Simulation summary

* ordered ZnS$_{0.5}$Se$_{0.5}$ in Pm, #6, Cl-on-S substitution (site 1 of 3), 1 in 6: HSE substitution energy E$_{sub}$ 1.9 eV
* MgCdZnS$_{3}$ in C2, #5, Ga-on-Cd substitution, 1 in 5: r²SCAN unit-cell parameter a 5.615 Å, lattice parameter b 17.01 Å, lattice constant c 3.972 Å, average bond length at the dopant site (4 nearest neighbors) 2.446 Å, volumetric strain based on volume per atom -0.183 %
* RhAsS in Pmn2$_{1}$, #31: SOGGA (remark: doubtful: it includes the strain energy of another functional's geometry) heat of formation -0.7 eV atom⁻¹
* MnAu2Sn6 in Immm, (110) surface, 11.1 Å film: GGA-PBEsol net magnetization 0.3 μB/atom
* LaNi9In2 in P4/mbm, (100) surface, 4.1 Å film: PBEsol+SOC average DOS within approximately ±0.2 eV of the Fermi level 1.240 states/eV per atom, largest atomic spin magnetic moment 0.434 Bohr magnetons, highest atom-resolved orbital moment m$_{L}$ in absolute value 0.041 Bohr magnetons
* ordered Hf$_{0.5}$Zr$_{0.5}$Ga(110) surface in I4$_{1}$md, #109, 5.4 Å film: HISS calculated E$_{gap}$ 0.0 eV
* V4Mo5 in C2/m, neutral V vacancy (site 1 of 2), 36-atom cell: r²SCAN average DOS within approximately ±0.4 eV of the Fermi level 0.740 states/eV per atom
* NbMoCo$_{8}$Al$_{2}$ in P3m1, #156, neutral Al vacancy defect (next to 3 Al, 12 Co and 1 Nb), 36-atom cell, from the pure elements: SevenNet-l3i5 (machine-learned potential) defect formation enthalpy ΔH$_{f}$ 2.3 eV
* LiZnCl3, neutral Cl vacancy (2-fold site) in a sheet, 40-atom cell, from the pure elements: r2SCAN+rVV10 defect formation enthalpy ΔH$_{f}$ 4.0 eV
* Fe$_{3}$Co$_{4}$Ge$_{2}$ in P-3m1, #164: GGA-PBEsol calculated E$_{gap}$ 0.0 eV
* ZnHfN$_{2}$(11-20) surface in P3m1, #156, 4.8 Å film: r2SCAN+rVV10 surface energy 2.1 J m⁻²
* ordered MgHf$_{0.5}$Ti$_{1.5}$O$_{5}$ in Cm, #8: OFR2 (remark: doubtful: it includes the strain energy of another functional's geometry) heat of formation -3.2 eV atom⁻¹
* Mg$_{6}$IrPd$_{2}$ in P-3m1, #164: GGA-PBEsol bulk modulus K 75 GPa
* ScZrRuCo in P4mm, Hf substituting for Sc, 1 in 8: r²SCAN unit-cell parameter a 3.211 Å, lattice constant c 6.413 Å, average bond length at the dopant site (14 nearest neighbors) 2.962 Å, volumetric strain based on volume per atom 0.182 %
* Au$_{3}$Sn$_{2}$Bi(010) surface in P2$_{1}$/m, #11, 8.4 Å film: r2SCAN+SOC (remark: doubtful: it includes the strain energy of another functional's geometry) surface energy 0.5 J m⁻²
* RbAuS$_{2}$(100) surface in P4/mbm, #127, 15.3 Å film: HSE12s ionization potential 6.2 eV